PBEsol+D3 run on Cd2Zn4S3Se3 in Pmm2, orthorhombic, As_Se defect (site 2 of 3), 1 out of 6 (remark: doubtful: it includes the strain energy of another functional's geometry) finished: substitution energy E_sub = 2.0 eV
r²SCAN run on Cu2PSe4 in I-42m, tetragonal, (101) face, 14.5 Å thin film finished: near-Fermi-level density of states (DOS, window half-width ≈ 0.2 eV) = 0.844 states/eV per atom